Simulation summary

Crystal, Symmetry, System, Method, Remark, Result
am-In₂O₃, -, nearest metal to an H on metal at an O vacancy holding one H (charge +1), LAK on r²SCAN geometries, "such values missed their lab check, which had only other elements; a learned potential made the glass; some sites include a lasting rearrangement of the glass", site-averaged magnitude of C_Q for ¹¹⁵In (12 sites with In in that position) 187 MHz; smallest absolute ¹¹⁵In quadrupole coupling constant C_Q among 12 sites where the atom is In 58 MHz; maximum magnitude of the ¹¹⁵In quadrupolar coupling constant C_Q over 12 In sites 315 MHz; SD (1σ) of abs(C_Q) for ¹¹⁵In over 12 In sites 76 MHz; size of the quadrupole coupling C_Q of ¹¹⁵In (mean over the 5 sites where it's bonded to 4 O and 1 H) 181 MHz; size of the quadrupole coupling C_Q of ¹¹⁵In (mean over the 7 sites where it's bonded to 5 O and 1 H) 192 MHz
bare Cu(111) surface, -, "Ge atom (bonded to 2 H, and to 3 Cu of the surface) of intact adsorbed GeH2, surface concentration Γ = 1.14 nm⁻²", r²SCAN on r²SCAN+rVV10 geometries, "at best metastable, as a reacted form is lower", "net Bader charge of the germanium atom in the ground state 0.46 e; net Bader charge of the core-ionized germanium atom, core-hole charge included 0.26 e; number of electrons gained by the adsorbate on core-hole formation from Bader analysis, which overestimates the charge transfer 1.02"
12.5 cat.% Al + 6.25 cat.% Ge co-doped tetragonal HfO₂ (P42/nmc) with compensating O vacancies on 3.12% of O sites, -, "no applied stress, one SQS realization with cell contents Hf₂₆Al₄Ge₂O₆₂", LDA, "not checked against measurements; the tetragonal cell is distorted, and is tetragonal only on average", calculated Eg (counting any defect levels) 3.94 eV
gaseous TaCl5(C2H4), -, name: pentachloro(ethylene)tantalum, ωB97M-V//ωB97X-D3(BJ), not checked against measurements, VIE 10.72 eV; adiabatic ionization energy (rearranged cation) 9.35 eV; vertical electron affinity (VEA) 2.40 eV; EA (adiabatic) 2.84 eV; anion vertical detachment energy 3.46 eV
surface reaction SiH(CH₃)₃_ads → Si(CH₃)₃_ads + H_ads on single-crystal Ru(0001), -, -, optB88-vdW//rev-vdW-DF2, the same calculation in rev-vdW-DF2 missed its lab check; it probably has a faster way to split; the saddle is mainly another motion than the bond's breaking, activation energy (Ea) relative to the adsorbed reactant state 0.13 eV; transition-state energy relative to the gas-phase reactant -0.38 eV
C interstitial near the SiO₂/4H-SiC(11̄00) interface, -, "0.9 Å into the 4H-SiC from interface 1, bonded to 3 C at charge +2, bonded to 3 C + 1 Si at charge -4, Fermi level at the VBM of 4H-SiC, against graphite", HISS, one site in one model; includes a wider rearrangement of the stack; the defect moves or rebonds away from this site; not converged with the cell's size; an unsure charge correction; not checked against measurements, E^f (q = -2) 8.91 eV; E^f (q = -3) 11.96 eV; E^f (q = -4) 15.55 eV
GaP, No. 216, "substitutional Y on the Ga sublattice at an anti-phase boundary on (110), after a lateral shift from the ideal structure, charge state 0", r²SCAN (VASP), -, V_rel (far from the fault) 19.3 Å³
amorphous indium-gallium oxide (3:1 In:Ga), -, "O atom (neighbours Ga at 1.92 Å (which has 4 O), In at 2.07 Å (5 O), In at 2.24 Å (6 O)), undefected host, quenched structure no. 3", LAK ΔSCF on r²SCAN geometries, not checked against measurements; a learned potential made the glass, "O 1s chemical shift in binding energy, referenced to the average of all O sites in the defect-free film 0.43 eV"
GaInO₄Zn, No. 10, "Sn_{Ga}–Zn_{Ga} pair, ordered cation sublattice, most stable configuration taken separately for each charge state", DD-r²SCAN, not checked against measurements, "defect relaxation volume for q = 0 9.9 Å³; slope of the defect formation energy versus biaxial strain in the (001) plane (tensile positive) for charge state 0 -81 meV/%; formation energy change per unit tensile strain under [100] uniaxial stress, defect charge 0 -13 meV/%"
"hydrogen-passivated (2×1) reconstruction of the germanium (001) surface, outside the reaction site", -, "reaction H2Se(g) → SeH* + H* (dissociative adsorption) at the two atoms of one dimer (bare Ge and bare Ge), A = 2.56 nm² per surface cell", transition-state theory on HSE06-D3(BJ)//r²SCAN+rVV10 with a ωB97M-V cluster correction, r2SCAN+rVV10 missed its lab check on barriers, "log10 of the number of barrier crossings per second per free site from the gas at 1 Torr, 500 °C 4.5; log₁₀ of the first-order rate constant for reaction from the adsorbed state, in s⁻¹, at 300 °C 9.5; log₁₀ of the first-order rate constant for reaction from the adsorbed state, in s⁻¹, at 400 °C 9.8; log₁₀ of the first-order rate constant for reaction from the adsorbed state, in s⁻¹, at 500 °C 10.1"
NiAl, Pm-3m, V on Al's site, RPBE, not checked against measurements, "formation energy relative to the most stable V site in the extreme Ni-rich limit, where a native defect has zero formation energy 0.00 eV; formation energy relative to the most stable V site in the extreme Al-rich limit, where a native defect has zero formation energy 0.41 eV; relative formation energy of V (most stable site = 0) at chemical potentials midway between the two limits 0.00 eV"
an isolated pair of neutral Ca and Tl atoms, -, "lowest electronic state found, relative to the separate atoms", scalar-relativistic CCSD(T), "not checked against measurements; lacks spin-orbit coupling, which matters here", pair interaction energy at an interatomic distance of 1 Å 183.9 eV; pair interaction energy at an interatomic distance of 1.1 Å 123.4 eV; pair interaction energy at an interatomic distance of 1.2 Å 84.48 eV; pair interaction energy at an interatomic distance of 1.3 Å 58.73 eV; pair interaction energy at an interatomic distance of 1.4 Å 41.20 eV; pair interaction energy at an interatomic distance of 1.5 Å 29.12 eV
CoSi₂, No. 225, "Si diffusion via vacancies, self-diffusion, chemical potential range limited by elemental solids or spontaneous vacancy formation, neighboring compounds on the phase diagram disregarded", RPBE on r²SCAN geometries, the same calculation in r2SCAN missed its lab check; an upper bound; diffusion in real samples may be far faster, diffusion activation energy at the equilibrium vacancy concentration under Co-rich conditions 3.06 eV; diffusion activation energy at the equilibrium vacancy concentration under Si-rich conditions 3.68 eV
Ni2Al3, P-3m1, "randomly placed Ni vacancies, 12.0 per 100 lattice sites, or 30% of the Ni sites", PBEsol, -, minimum Ni–Ni nearest-neighbor distance 2.57 angstrom; d_min(Ni–Al) 2.33 angstrom; minimum Al–Al nearest-neighbor distance 2.60 angstrom
interstitial H in a heterostructure of monoclinic HfO₂(010) between TiN(001) electrodes, -, "in the electrode, 3.1 Å from interface 1, 9.4×10¹³ cm⁻²", LAK, one site in one model; only its sign was checked against measurements, electron barrier shift (positive for an increase in effective work function) 0.02 eV
"anatase TiO₂:La,W (2 La and 1 W at Ti sites, 8-formula-unit cell)", -, "most favorable arrangement found, P1 symmetry, no external stress, a ≤ b in the ideal anatase frame", PBEsol, not checked against measurements; the anatase cell is probably only metastable; the anatase cell is partly reconstructed; includes local shifts around the defects, average polar shift of Ti in the a direction 0.015 angstrom; average polar shift of Ti in the b direction 0.185 angstrom; mean polar displacement Δ_Ti along c 0.050 angstrom; ionic contribution to the polarization based on formal charges 9.5 μC/cm2
TiBr4 adsorbed on Al-terminated γ-TiAl(110), -, -, detailed balance with unit sticking on optB88-vdW//rev-vdW-DF2, the same calculation in rev-vdW-DF2 missed its lab check on binding energies, base-10 logarithm of the desorption rate constant in s⁻¹ at 200 °C -7.6; base-10 logarithm of the desorption rate constant in s⁻¹ at 300 °C -3.3; base-10 logarithm of the desorption rate constant in s⁻¹ at 400 °C -0.3
Br in place of one Mo atom 4.0 Å below the stepped Mo(321) surface, -, -, r²SCAN+rVV10 on rescaled rev-vdW-DF2 geometries, the same calculation in rev-vdW-DF2 missed its lab check on pure metals, "incorporation energy of Br in place of Mo (Br supplied by gaseous HBr minus ½ H₂, displaced atom going to crystalline Mo) 4.01 eV"
"O-deficient, Sc-doped monoclinic ZrO₂ (P21/c), 6.25% of cation sites holding Sc and 1.56% of O sites empty for charge neutrality", -, "no applied stress, one SQS realization with cell contents Zr₃₀Sc₂O₆₃", PBEsol, not checked against measurements, ⟨ε∞⟩ 5.24
amorphous HfO₂ with 6.7 OH/nm², -, "(cyclopentadienyl)tris(dimethylamido)hafnium adsorbed on a full inhibitor layer of isopropanol (bound by iPrOH + OH* → C3H7O* + H2O; 5.0 per nm²), less one molecule per cell,, A = 1.19 nm² per cell", HSE06-D3(BJ)//r²SCAN+rVV10, not checked against measurements; one patch of a glass that a learned potential made, molecular adsorption energy (negative if bound) -0.75 eV
isolated K⁰–Ga⁰ atom pair, -, "unrestricted formalism, lowest electronic state obtained", scalar-relativistic r²SCAN, -, N↑ − N↓ at 0.5 Å separation 2; N↑ − N↓ at 0.6 Å separation 2; N↑ − N↓ at 0.7 Å separation 2; N↑ − N↓ at 0.8 Å separation 2; N↑ − N↓ at 0.9 Å separation 2; N↑ − N↓ at 1 Å separation 2
amorphous Al₂O₃ with 7.2 OH/nm², -, "reaction O-H* + MoOF4 → O-MoOF3* + HF at a full inhibitor layer of acetylacetone (enol) (bound by Hacac + OH* → C5H7O2* + H2O; 3.6 per nm²), less one molecule per cell,, cell footprint 1.11 nm², gas pressure set to 10 Pa", transition-state theory on rev-vdW-DF2//r²SCAN+rVV10, "not checked against measurements; from a constrained structure, not a true saddle; one patch of a glass that a learned potential made; the slab has a lower form; the top may be a constrained point on the way into the layer; with estimated vibrations", "log10 of the site-normalised net rate (s⁻¹) at 250 °C, parallel reactions not considered 1.3; log10 of the site-normalised net rate (s⁻¹) at 400 °C, parallel reactions not considered 0.8; log10 of the site-normalised net rate (s⁻¹) at 550 °C, parallel reactions not considered 0.5"
β-Si₃N₄(0001) with 6.0 NH₂/nm² and 6.0 NH/nm², -, "band of the rock of NH2 bonded to Si (mixed with the bend of NH bonded to two Si; 7 modes per cell) at the reacting site before the step N-MoF5* + N2H4 → N-MoF4(NHNH2)* + HF (earlier: MoF6 binds at N-H and loses F as HF; one surface proton had also moved), in-plane cell area of 1.5 nm²", PBEsol, "not checked against measurements; less sure, as it couples to atoms that were held; rough, from few k-points", "infrared intensity per cell, sum of the two in-plane polarizations 560 km/mol"
dissociative ionization of gaseous PbO by electron impact to form Pb⁺ + O + 2 e⁻, -, -, CCSD(T)//ωB97X-D3(BJ), not checked against measurements; some of this molecule's thresholds have a large triples correction, "Eth (thermochemical, 0 K) 11.18 eV"
β-Ga₂O₃ (C2/m) with substitutional Nb_Ga at a concentration of 3.2×10²¹ cm⁻³ (8.33% of Ga sites), -, "r2SCAN cell dimensions of the dopant-free crystal, periodic neutral dopants on 6-coordinate sites with O ligands, local point group m, spin-orbit effects excluded", LAK on r²SCAN geometries, "not checked against measurements; dopant states pin the Fermi level, so the carrier count is an estimate", mean energy of the minority-spin Nb d level in the conduction band (above the valence band edge) 6.17 eV; bottom of the minority-spin Nb d level in the conduction band (above the valence band edge) 5.57 eV; top of the minority-spin Nb d level in the conduction band (above the valence band edge) 6.71 eV; filling of the minority-spin CB level with Nb d character 0.0 %; share on Nb of the minority-spin Nb d level in the conduction band 66 %
amorphous Ga-Zn oxide (Ga:Zn = 2:1), -, "Ga atom (bonded to 4 O; 3.99 Å from the defect) at interstitial H (charge -1; as H on metal; nearest metals Ga at 1.6 Å, Ga at 1.9 Å, Ga at 2.6 Å, Zn at 2.7 Å and Zn at 3.2 Å)", HSE06 on r²SCAN geometries, such values missed their lab check; a learned potential made the glass; usually not the lowest form at this charge, gallium-71 quadrupolar coupling C_Q -14.5 MHz
amorphous indium-zinc oxide (1:3 In:Zn), -, "O atom (bonded to 4 Zn; 2.87 Å from the defect) at interstitial H (charge +1; as a hydroxyl; nearest metals Zn at 2.3 Å, Zn at 2.4 Å, Zn at 2.5 Å, Zn at 2.6 Å and Zn at 2.7 Å)", r²SCAN, "not checked against measurements; a learned potential made the glass; without the cell's charged background, about 0.2 eV higher per unit of positive charge; with the core hole its sign may differ", "O 1s binding energy shift in the initial-state approximation, relative to the O mean in the pristine film 0.09 eV; initial-state O 1s core-level binding energy shift relative to the same atom in the defect-free structure 0.09 eV"
gaseous BH(NEtMe), -, name: (ethylmethylamido)hydridoboron, CCSD(T)//ωB97X-D3(BJ), not checked against measurements, VIE 7.43 eV; adiabatic IP 6.22 eV
a shorted capacitor of polar (Pca21) Hf0.5Zr0.5O2 (001) between W(110) electrodes, -, "8 cation planes thick, ordered alloy, bcc W strained to fit the film, abrupt single-domain model, polarization counted from cubic fluorite, with 1 O removed for each outermost cation at its top interface", LDA on r²SCAN+rVV10 geometries, "not checked against measurements; such voltages were far off in lab checks, mostly with the wrong sign", Vbi at D = 0 (top electron barrier minus bottom) -0.60 V
ring opening of Si(OH)₂O(SiH₂O) (a cluster model for strained SiO₂) by H₃PO₄ in water at the Si–O bond of Si(OH)₂-O, -, "3 additional explicit water molecules, 1 M etchant, associative pathway, not the lowest path found", ωB97M-V/C-PCM//B3LYP-D4, this method missed its lab check, Gibbs free energy barrier at 25 °C (largest rise from the reactants or any preceding minimum) 52.4 kJ/mol
α-cristobalite SiO₂(101) slab terminated by 4.9 single Si–OH groups per nm² of surface, -, "etch step (*O)3Si(OCH3) + HF(g) + H2O(g) → (*O)3SiF + CH3OH(g) + H2O(g) (HF replacing OCH3, with H2O as the proton's relay), simulation cell of 1.63 nm²", HSE06-D3(BJ)//r²SCAN+rVV10 with a ωB97M-V cluster correction, not checked against measurements, energy change on co-adsorbing the two unreacted molecules (negative means bound) -1.32 eV; energy of reaction for infinitely separated reactants and products -0.16 eV; adsorbed product complex energy with respect to the isolated reactants -1.17 eV; desorption energy E_des of both gas-phase products 1.01 eV
amorphous indium-zinc oxide (1:5 In:Zn), -, "In atom (neighbours O at 2.08, 2.17, 2.18, 2.23, 2.26 and 2.31 Å; nearest metal Zn at 2.85 Å; 4.32 Å from the defect) at an O vacancy (charge +1; the missing O was bonded to 2 In and 2 Zn; nearest metals Zn at 2.0 Å, In at 2.3 Å, Zn at 2.5 Å, In at 2.9 Å and Zn at 3.3 Å)", LAK on r²SCAN geometries, not checked against measurements; a learned potential made the glass; it may ionize in a larger cell; the isotropic part lacks core polarization; this form is never the stable one in HSE06, ¹¹⁵In isotropic hyperfine coupling constant 166 MHz; principal ¹¹⁵In hyperfine coupling constant of least magnitude 165 MHz; ¹¹⁵In HFCC (intermediate-magnitude principal component) 165 MHz; A_max(¹¹⁵In) (hyperfine principal value of largest magnitude) 170 MHz